{"compound": "amorphous GaZnO_x (Ga/Zn = 5/1)", "system": "O vacancy holding one H (charge 0; with one electron trapped on metals)", "method": "LAK on r2SCAN geometries", "remark": "not checked against measurements; a learned potential made the glass; such forms are almost never the stable ones; some sites may ionize in a larger cell; some sites aren't minima in HSE06", "SD of the complete ESR hyperfine pattern from In, Ga and H (21-site average) [mT]": 96.9, "second-moment width √M2 of the whole EPR spectrum from In, Ga and H hyperfine couplings (lowest of 21 sites) [mT]": 43.5, "maximum standard deviation of the full EPR spectrum due to In, Ga and H hyperfine coupling among 21 sites [mT]": 201.2, "1σ variation in the total rms hyperfine broadening of the ESR spectrum by In, Ga and H nuclei over 21 sites [mT]": 46.3}
{"compound": "vacant O site with NH introduced, near the interface of amorphous HfO2 on amorphous In3GaZn2O8", "system": "a-In3GaZn2O8 side of interface 1, d = 0.5 Å", "method": "HSE06", "remark": "one site in one model; a metastable level; the passivant doesn't stay bonded at the defect; includes a wider rearrangement of the stack; this method missed its lab check", "trap energy ET − EV for the +4/+3 transition, with respect to the a-In3GaZn2O8 valence band [eV]": 1.18, "trap energy ET − EV for the +3/+2 transition, with respect to the a-In3GaZn2O8 valence band [eV]": 1.25, "trap energy ET − EV for the +2/+1 transition, with respect to the a-In3GaZn2O8 valence band [eV]": 1.25}
{"compound": "MoO2N* dissociation to MoON* and O* on the Mo/N termination of β-Mo2N(001)", "method": "harmonic transition-state theory on optB88-vdW//rev-vdW-DF2", "remark": "the same calculation in rev-vdW-DF2 missed its lab check on barriers", "log10 of the rate constant of the forward reaction in s⁻¹ at 200 °C": 1.7, "log10 of the rate constant of the forward reaction in s⁻¹ at 300 °C": 3.7, "log10 of the rate constant of the forward reaction in s⁻¹ at 400 °C": 5.1, "log10 of the site-normalized backward rate constant in s⁻¹ at unit coverages, 300 °C": 9.8}
{"compound": "bare Ir(111) surface", "system": "Cl atom (in Cl2Ti; bonded to Ti, and to Ir of the surface) of the adsorbed product of the step TiCl3* → TiCl2* + Cl* (earlier: TiCl4 dissociates at its bond to Cl), 0.98 nm⁻² coverage", "method": "PBEsol ΔSCF on r2SCAN+rVV10 geometries", "remark": "its lab check passed, but had no case like this; the product may have lower forms", "Cl 2p3/2 binding energy (referenced to the Fermi level, calibrated to one measured line) [eV]": 198.61}
{"compound": "LaCuPb", "space_group": "P63/mmc", "system": "DFT-r2SCAN optimised crystal structure", "method": "r2SCAN + spin-orbit coupling + Boltzmann transport with a constant relaxation time", "remark": "the same calculation in r2SCAN missed its lab check on Hall coefficients for a constant mean free path; the mean Hall coefficient's sign depends on the scattering that is assumed; so anisotropic that a polycrystal's value can lie far from the mean", "ordinary low-field Hall coefficient RH for B ∥ a at 295 K (negative for electrons) [×10⁻¹⁰ m³/C]": 14.5, "initial slope dρ_H/dB of the ordinary Hall resistivity at 295 K for B ∥ c (negative if electron-like) [×10⁻¹⁰ m³/C]": 9.94, "direction-averaged ordinary low-field Hall coefficient RH at 295 K (negative for electrons) [×10⁻¹⁰ m³/C]": 13.0}
{"compound": "the aqueous cleavage of the Si-Ge bond of SiH(SiH3)2-GeH3 (a cluster model of SiGe) by water", "system": "3 further explicit waters, in pure water, direct path with no adduct", "method": "PBE0-D3(BJ)/SMD//B3LYP-D4", "remark": "this method missed its lab check; in ωB97M-V/SMD it lies below a neighboring minimum, so is no barrier from that side", "ΔG‡(TS2, H transfer) measured from the separated reactants at 25 °C [kJ/mol]": 128.9}
{"compound": "In2O3 (Ia-3) with W on 6.25% of the In sites (1.9×10²¹ cm⁻³)", "system": "periodic array of neutral dopants, site beside 6 O, at the undoped r2SCAN lattice, site symmetry 2, no spin-orbit coupling", "method": "LAK on r2SCAN geometries", "remark": "not checked against measurements; another form is close in energy, and other methods may prefer it", "W share of the CB edge [%]": 1.9, "exchange splitting of the conduction band minimum (minority minus majority spin) [eV]": 0.049}
{"compound": "HfO2 (tetragonal, P42/nmc) with [Al] = 6.25% of cation sites, compensating [V_O] = 1.56% of O sites and the dopants filling consecutive cation planes normal to the FE-phase b axis one by one", "system": "Hf30Al2O63 periodic cell, no epitaxial constraint, relaxed lattice", "method": "LDA", "remark": "the same calculation in r2SCAN+rVV10 missed its lab check", "energy relative to the polar orthorhombic Pca2_1 phase [meV per formula unit]": 9.5}
{"compound": "clean (100) surface of silicon with p(2×2) ordering of buckled dimers", "system": "N atom (bonded to 2 C and Si, and to Si of the surface) of intact adsorbed SiMe3(NMe2), 0.85 nm⁻² coverage", "method": "HSE06 ΔSCF on r2SCAN+rVV10 geometries", "remark": "not checked against measurements", "N 1s BE shift referenced to N attached to 2 C and one Si in TMSDMA vapor [eV]": 1.72}
{"compound": "gas-phase dissociation Mo(SiMe3)F5 → MoF5 + SiMe3", "method": "B2GP-PLYP-D3(BJ)//ωB97X-D3(BJ)", "remark": "not checked against measurements; the neutral has a lower form", "bond cleavage energy at 0 K [eV]": 1.55}
{"compound": "a-In–Ga–Zn–O with cation ratio In:Ga:Zn = 2:1:2", "system": "O atom (bonded to 2 In and 1 Ga; to 2 In, 1 Ga and 1 Zn without the defect; 2.34 Å from the defect) at an O vacancy holding one H (charge -1; as H on metal; the missing O was bonded to 2 In, 1 Ga and 1 Zn; nearest metals Zn at 1.9 Å, In at 2.0 Å, In at 2.5 Å, Ga at 2.6 Å and Zn at 3.2 Å)", "method": "HSE06 on r2SCAN geometries", "remark": "such values missed their lab check; a learned potential made the glass; metals trap two of the electrons, and in HSE06 such forms are almost never as stable as charge +1", "¹⁷O C_Q [MHz]": 4.68}
{"compound": "gaseous AsMe3", "system": "name: trimethylarsine", "method": "binary-encounter-Bethe (BEB) theory on Hartree-Fock orbitals with an ωB97M-V threshold", "remark": "not checked against measurements", "electron-impact TICS at 70 eV [Å²]": 13.0, "electron-impact TICS at 100 eV [Å²]": 12.4, "electron-impact TICS at 200 eV [Å²]": 9.49, "electron-impact TICS at 500 eV [Å²]": 5.42, "electron-impact TICS at 1000 eV [Å²]": 3.25}
{"compound": "the gas-phase addition MoO2I2 + BH3 → MoH(O)(BH2O)I2", "method": "transition-state theory with Eckart tunneling on PW6B95-D3(BJ)//ωB97X-D3(BJ)", "remark": "not checked against measurements; in ωB97M-V at 300 °C it's limited by collisions, so only an upper bound; one step's saddle wasn't found in DFT; overstated, as the saddle lies below the reactants; may be far slower at low pressure", "log10(k∞/cm³ molecule⁻¹ s⁻¹) at 100 °C": -9.2, "log10(k∞/cm³ molecule⁻¹ s⁻¹) at 200 °C": -9.2, "log10(k∞/cm³ molecule⁻¹ s⁻¹) at 300 °C": -9.1, "log10(k∞/cm³ molecule⁻¹ s⁻¹) at 400 °C": -9.1}
{"compound": "gas-phase dissociation ZnEt2(NMe3)⁺ → ZnEt2⁺ + NMe3", "method": "ωB97M-V//ωB97X-D3(BJ)", "remark": "not checked against measurements", "energy of dissociation at 0 K [eV]": 1.62}
{"compound": "slab model of the monoclinic ZrO2 (001) surface (P21/c, free-standing, 8 cation layers)", "system": "lattice relaxed parallel to the surface, original as-cut areas, both faces bare", "method": "one-shot HSE06 on r2SCAN+rVV10 orbitals and geometries", "remark": "not checked against measurements; the k-mesh can miss a band edge", "ionisation energy I (mean of top and bottom faces) [eV]": 8.48, "Eea averaged over the two sides [eV]": 3.05, "calculated energy band gap (counting any surface states) [eV]": 5.4}
{"compound": "reaction SiCl* + H* → HCl* + Si* on Si-terminated tetragonal MoSi2(112) precovered with 7.3 Si per nm²", "system": "lateral cell area: 1.24 nm²", "method": "harmonic transition-state theory on r2SCAN+rVV10//rev-vdW-DF2", "remark": "the same calculation in rev-vdW-DF2 missed its lab check on clean surfaces' barriers; the surface itself rearranges; the layer rearranges into a lower form than its reference; the barrier may be too high, as the path starts above the reactants' lowest state; the search may have missed a lower arrangement of the layer", "log10 of the forward rate constant in s⁻¹ at 200 °C, per site at unit coverages": -9.9, "log10 of the forward rate constant in s⁻¹ at 300 °C, per site at unit coverages": -5.8, "log10 of the forward rate constant in s⁻¹ at 400 °C, per site at unit coverages": -2.9, "log10 of the site-normalized backward rate constant in s⁻¹ at unit coverages, 300 °C": 7.2}
{"compound": "Be_Al at the 180° (11-20) domain wall in wurtzite AlN", "system": "armchair inversion domain boundary, charge state -1, one defect per 107 Å² of wall area", "method": "HSE06 on r2SCAN+rVV10 geometries", "remark": "not checked against measurements; uncorrected for its images' field, which can attract the wall", "defect–domain-wall binding energy (positive = attractive) [eV]": 0.127, "magnitude of the defect energy difference between the two domains [eV]": 0.000}
{"compound": "(Sc, F) co-doped rutile TiO2 with 2 Sc replacing Ti and 2 F replacing O in 8 formula units", "system": "relaxed to zero stress, lowest-energy configuration sampled, SG P1", "method": "GGA-PBEsol", "remark": "not checked against measurements", "calculated energy band gap [eV]": 2.3}
{"compound": "amorphous HfO2 with 6.7 OH/nm²", "system": "reaction O-[C4H12NSi]* + HfCp(OMe)3 → O-Hf(C5H5)(OMe)2* + [C4H12NSi]OMe (HfCp(OMe)3 = (cyclopentadienyl)trimethoxohafnium) at a full inhibitor layer of bis(dimethylamino)dimethylsilane (bound by SiMe2(NMe2)2 + H* → SiC4H12N* + C2H7N; 1.7 per nm²), slab cell with a surface area of 1.19 nm²", "method": "optB88-vdW//r2SCAN+rVV10", "remark": "not checked against measurements; one patch of a glass that a learned potential made", "ΔE_rxn (separated reactants → adsorbed products) [eV]": -0.21, "ΔE_rxn (separated reactants → separated products) [eV]": 0.10}
{"compound": "monoclinic (P21/c) Hf0.5Zr0.5O2 with La on 3.12% of the cation sites, Al on 3.12% of the cation sites and compensating vacancies on 1.56% of the O sites", "system": "stress-free, one quasi-random Hf15Zr15LaAlO63 cell", "method": "r²SCAN", "remark": "not checked against measurements", "⟨ε∞⟩": 4.65}
{"compound": "gas-phase dissociative ionization e⁻ + ZnEt2(py) → ZnEt2⁺ + pyridine + 2 e⁻", "system": "py: pyridine", "method": "ωB97M-V//ωB97X-D3(BJ)", "remark": "not checked against measurements", "thermochemical reaction threshold ΔE(0 K) [eV]": 8.61}
{"compound": "AlSb", "system": "phosphorus dopant on an antimony site, neutral charge state", "method": "HSE06 (partly with r2SCAN force constants) + T-matrix and Boltzmann transport", "remark": "the same calculation in r2SCAN missed its lab check", "defect concentration giving ΔκL/κL,0 = −10% at room temperature [cm^-3]": 4.4e+18, "defect concentration giving ΔκL/κL,0 = −50% at room temperature [cm^-3]": 8.9e+19}
{"compound": "the reaction SiI2CH3* → SiICH3* + I* on Cu(111)", "method": "r2SCAN+rVV10//rev-vdW-DF2", "remark": "the same calculation in rev-vdW-DF2 missed its lab check; the saddle is mainly another motion than the bond's breaking; further bonds break past the saddle; the top lies below the separated reactants or products", "Ea from the adsorbed reactant [eV]": 0.30}
{"compound": "C", "space_group": "Fd-3m", "system": "Sb on C's site, neutral, 1 unpaired electron, 1e20 defects/cm³", "method": "HSE06 (partly with r2SCAN force constants) + T-matrix and Boltzmann transport", "remark": "the same calculation in r2SCAN missed its lab check; leaves out scattering by the defect's spin or reorientation; rough, as its electronic state depends on the k-points; the force constants are rough", "average inverse phonon lifetime due to defects at 4 THz [ns⁻¹]": 14, "average inverse phonon lifetime due to defects at 6 THz [ns⁻¹]": 910, "average inverse phonon lifetime due to defects at 8 THz [ns⁻¹]": 140, "average inverse phonon lifetime due to defects at 12 THz [ns⁻¹]": 86, "average inverse phonon lifetime due to defects at 16 THz [ns⁻¹]": 160, "average inverse phonon lifetime due to defects at 24 THz [ns⁻¹]": 140}
{"compound": "the gas-phase ion-pair formation e⁻ + Ru(PH3) → Ru⁻ + PH3⁺ + e⁻", "method": "B2GP-PLYP-D3(BJ)//ωB97X-D3(BJ)", "remark": "not checked against measurements; a species has a lower, rearranged form; an atom's spin-orbit lowering may be too small", "thermochemical reaction threshold ΔE(0 K) [eV]": 10.07}
{"compound": "amorphous In-Ga-Zn oxide (In:Ga:Zn = 1:3:2)", "system": "hydroxyl's O at an O vacancy holding two H (charge +2)", "method": "LAK ΔSCF on r2SCAN geometries", "remark": "a learned potential made the glass; some sites include a lasting rearrangement of the glass", "1-standard-deviation spread of the O 1s XPS chemical shift over 6 sites [eV]": 0.55}
{"compound": "Pd + Sb system (two neutral atoms in free space)", "system": "lowest state found, head-on (180° c.m. scattering), c.m. energies", "method": "scalar-relativistic PBE0", "remark": "not checked against measurements", "r_min at 1000 eV [Å]": 0.715, "r_min at 3000 eV [Å]": 0.517}
{"compound": "GaP", "system": "phosphorus interstitial, charge +1, atom: P with 2 P at 2.19 Å and 1 Ga at 2.22 Å, part of the defect", "method": "HSE06 ΔSCF on r2SCAN geometries", "remark": "such values missed their lab check, which had only other elements", "binding-energy shift of the P 2p photoemission peak from its position in the defect-free material [eV]": 0.72}
{"compound": "gaseous Al(tBu)3", "system": "name: tris(tert-butyl)aluminium", "method": "ωB97M-V//ωB97X-D3(BJ)", "vertical ionization energy [eV]": 8.20, "adiabatic ionization energy [eV]": 7.44}
{"compound": "the product complex of the gas-phase ligand exchange In(CH3)3 + Zn(C2H5)2 → In(C2H5)(CH3)2 + Zn(C2H5)(CH3)", "system": "singlet", "method": "ωB97X-D3(BJ)", "Zn-C internuclear distance for the bond formed in going from reactants to products [Å]": 1.98, "Zn-C MBO (bond formed on reaction)": 0.99}
{"compound": "pristine W(110)", "system": "reaction [C4H10O3P]* + MoOCl4 → Cl* + [C4H10O3P]MoOCl3* at a full inhibitor layer of butylphosphonic acid (bound by BuPO3H2 → PC4H10O3* + ½ H2; 5.4 per nm²), less one molecule per cell,, slab cell with a surface area of 1.48 nm²", "method": "r2SCAN+rVV10", "remark": "not checked against measurements; from a constrained structure, not a true saddle; the reference layer relaxed to a lower form", "energy of the transition state with respect to the separated reactants [eV]": -1.72}
{"compound": "atomic F adsorbed on 4H-SiC(0001), with one H on each top Si atom", "system": "coverage 1.02 per nm², reacted: on 1 Si, H came loose from the slab, and in the surface 1 Si-H bond opened", "method": "r2SCAN+rVV10", "remark": "not checked against measurements; other products may be lower", "energy change on reactive adsorption of the gas-phase molecule (negative if exothermic) [eV]": -2.81}